When Cu2 N1 Ni2 in P4/mmm is calculated with DFT (PBEsol) (remark: doubtful), the electronic density of states near the Fermi level (within about 0.2 eV) is 0.662 states/eV per atom and the DOS spin polarization near EF is -32.73 %.
When N2 Nb1 Zr1 in P4/mmm (+3.6% biaxial strain in the (001) plane, other dimensions held) is calculated with DFT (PBE), the electronic density of states near the Fermi level (within about 0.2 eV) is 0.506 states/eV per atom, the E_strained − E_unstrained is 55.56 meV atom⁻¹ and the mean in-plane stress σ∥ (positive = tensile) is 19.71 GPa.
When C1 Cd3 Te1 in Pmmm is calculated with DFT (PBE), the electronic density of states near the Fermi level (within about 0.2 eV) is 0.249 states/eV per atom.
When WC-type TaAs is calculated with revTPSS, the electronic density of states near the Fermi level (within about 0.2 eV) is 0.137 states/eV per atom.
When Mo1 Ta1 in Cmmm (+0.75% biaxial strain in the (100) plane) is calculated with DFT (PBE), the electronic density of states near the Fermi level (within about 0.2 eV) is 0.737 states/eV per atom, the mean magnitude of the group velocity on the Fermi surface is 6.426 10⁵ m/s, the E_strained − E_unstrained is 2.308 meV atom⁻¹ and the mean in-plane stress σ∥ (positive = tensile) is 2.820 GPa.
When Co2 Fe1 Ni1 in P4mm is calculated with WC, the electronic density of states near the Fermi level (within about 0.2 eV) is 0.862 states/eV per atom, the mean magnitude of the group velocity on the Fermi surface is 3.306 10⁵ m/s, the DOS spin polarization near EF is -57.07 % and the largest single-site spin moment (m_max) is 2.576 μ_B.
When S2 Se2 Ta1 W1 in P3m1 is calculated with rev-vdW-DF2, the electronic density of states near the Fermi level (within about 0.2 eV) is 0.434 states/eV per atom.
We ran DFT (PBE) on Ag1 Cu2 Ni1 in Cm and found that its electronic density of states near the Fermi level (within about 0.2 eV) is 0.513 states/eV per atom and its mean magnitude of the group velocity on the Fermi surface is 5.135 10⁵ m/s.
When NiAs-type MoN in P6_3/mmc (+2.25% shear strain between [11-20] and [0001]) is calculated with DFT-LDA, the electronic density of states near the Fermi level (within about 0.2 eV) is 0.456 states/eV per atom, the mean magnitude of the group velocity on the Fermi surface is 7.073 10⁵ m/s, the E_strained − E_unstrained is 4.849 meV atom⁻¹ and the σ_shear is 6.996 GPa.
We ran r2SCAN+rVV10 on Ge2 Mg1 O5 W1 in P3m1 (at 0.5 GPa) (remark: doubtful) and found that its electronic density of states near the Fermi level (within about 0.2 eV) is 0.228 states/eV per atom.
When Ga3 N2 Sb1 in P3m1 (+2.25% biaxial strain in the (0001) plane) is calculated with rev-vdW-DF2 (remark: doubtful: the k-mesh, or the interpolation on it, may be too coarse), the electronic density of states near the Fermi level (within about 0.2 eV) is 0.194 states/eV per atom.
We ran DFT (PBEsol) on Mo1 N2 Nb1 in Pmm2 (on the lattice of WMoN2) and found that its electronic density of states near the Fermi level (within about 0.2 eV) is 0.380 states/eV per atom and its mean magnitude of the group velocity on the Fermi surface is 4.907 10⁵ m/s.
When MoSi2-type TaNi2 is calculated with DFT (PBE), the electronic density of states near the Fermi level (within about 0.2 eV) is 0.454 states/eV per atom and the mean magnitude of the group velocity on the Fermi surface is 4.054 10⁵ m/s.
We ran SCAN on Co1 Ni1 Si4 in R-3m (+1% biaxial strain in the (0001) plane) and found that its electronic density of states near the Fermi level (within about 0.2 eV) is 0.172 states/eV per atom.
When Ca1 Cd1 Ge1 in P-62m (on the lattice of CaCdPb) is calculated with DFT (PBEsol) (remark: doubtful), the electronic density of states near the Fermi level (within about 0.2 eV) is 0.201 states/eV per atom.
We ran PBE+D3(BJ) on 1T-NiTe2 (-1% uniaxial strain along [0001]) and found that its electronic density of states near the Fermi level (within about 0.2 eV) is 0.522 states/eV per atom, its mean magnitude of the group velocity on the Fermi surface is 6.097 10⁵ m/s, its E_strained − E_unstrained is 0.633 meV atom⁻¹ and its uniaxial stress (tension positive) is -0.697 GPa.
When ZnGeSn2N4 in I-4 (-0.8% biaxial strain in the (001) plane) is calculated with DFT (PBE), the electronic density of states near the Fermi level (within about 0.2 eV) is 0.169 states/eV per atom.
When LaCo2Ge2 in I4/mmm is calculated with WC, the electronic density of states near the Fermi level (within about 0.2 eV) is 0.909 states/eV per atom.
We ran r2SCAN meta-GGA on Ru1 Ti1 in Pm-3m (on the lattice of HfRu) and found that its electronic density of states near the Fermi level (within about 0.2 eV) is 0.226 states/eV per atom, its mean magnitude of the group velocity on the Fermi surface is 6.227 10⁵ m/s, its polycrystalline shear modulus in the Voigt-Reuss-Hill approximation is 76.85 GPa, its isotropic Young's modulus in the Voigt–Reuss–Hill (VRH) scheme is 188.1 GPa, its elastic stiffness constant C11 is 276.2 GPa and its elastic stiffness constant C12 is 32.11 GPa.
When HfSi in Cmmm is calculated with PW91, the electronic density of states near the Fermi level (within about 0.2 eV) is 0.463 states/eV per atom and the mean magnitude of the group velocity on the Fermi surface is 4.987 10⁵ m/s.
We ran DFT (PBE) on Al1 Ga1 Ti2 in P4/mmm and found that its electronic density of states near the Fermi level (within about 0.2 eV) is 0.807 states/eV per atom and its mean magnitude of the group velocity on the Fermi surface is 3.530 10⁵ m/s.
When Mo1 Nb2 W2 in I4/mmm (+4.5% biaxial strain in the (001) plane, other dimensions held) is calculated with LDA (VWN), the electronic density of states near the Fermi level (within about 0.2 eV) is 0.599 states/eV per atom.
We ran DFT (PBEsol) on C2 Ti1 W1 in P-6m2 and found that its electronic density of states near the Fermi level (within about 0.2 eV) is 0.364 states/eV per atom and its mean magnitude of the group velocity on the Fermi surface is 6.143 10⁵ m/s.
When C2 V1 Zr1 in R-3m is calculated with SCAN, the electronic density of states near the Fermi level (within about 0.2 eV) is 0.435 states/eV per atom and the mean magnitude of the group velocity on the Fermi surface is 4.158 10⁵ m/s.
We ran DFT (PBEsol) on LiNbSO in Pmm2 (-2.4% uniaxial strain along [100], other dimensions held) and found that its electronic density of states near the Fermi level (within about 0.2 eV) is 0.293 states/eV per atom and its mean magnitude of the group velocity on the Fermi surface is 2.811 10⁵ m/s.
We ran DFT (PBEsol) on Si2 W1 in P6/mmm and found that its electronic density of states near the Fermi level (within about 0.2 eV) is 0.420 states/eV per atom and its relative energy E_rel vs. the MoSi2-type polymorph is 690.8 meV atom⁻¹.
When alpha-Pt2Si is calculated with DFT (PBE), the electronic density of states near the Fermi level (within about 0.2 eV) is 0.257 states/eV per atom and the mean magnitude of the group velocity on the Fermi surface is 10.37 10⁵ m/s.
When Fe1 Mn1 Pd1 Pt1 in Cmmm (-1% biaxial strain in the (001) plane) is calculated with DFT (PBEsol), the electronic density of states near the Fermi level (within about 0.2 eV) is 0.989 states/eV per atom, the DOS spin polarization near EF is -36.58 %, the largest single-site spin moment (m_max) is 3.449 μ_B, the E_strained − E_unstrained is 3.461 meV atom⁻¹ and the mean in-plane stress σ∥ (positive = tensile) is -3.808 GPa.
We ran DFT-LDA on C1 Hf3 N3 Zr1 in R3m (-1% uniaxial strain along [0001]) and found that its electronic density of states near the Fermi level (within about 0.2 eV) is 0.273 states/eV per atom, its E_strained − E_unstrained is 1.343 meV atom⁻¹ and its uniaxial stress (tension positive) is -3.833 GPa.
We ran DFT (PBE) on Re1 Sb4 in P-1 (+1% biaxial strain in the (100) plane, other dimensions held) and found that its electronic density of states near the Fermi level (within about 0.2 eV) is 0.368 states/eV per atom.
We ran LDA (VWN) on ScAlP2 in R-3m and found that its electronic density of states near the Fermi level (within about 0.2 eV) is 0.154 states/eV per atom and its mean magnitude of the group velocity on the Fermi surface is 4.840 10⁵ m/s.
We ran DFT (PBE) on Ag2 Al5 Co1 in P-3m1 and found that its electronic density of states near the Fermi level (within about 0.2 eV) is 0.445 states/eV per atom, its DOS spin polarization near EF is -3.53 % and its largest single-site spin moment (m_max) is 0.667 μ_B.